Calculated properties

crystal & symmetry & case & functional & εzz (z normal to the (0001) plane) [%] \\
\hline
Hf3ZrMo8 & R3m, No. 160 & -0.8% (0001) biaxial strain & PBEsol & 0.844 \\
1T-tantalum(IV) selenide & - & -1.5% (0001) biaxial strain & PBE+D3(BJ) & 0.873 \\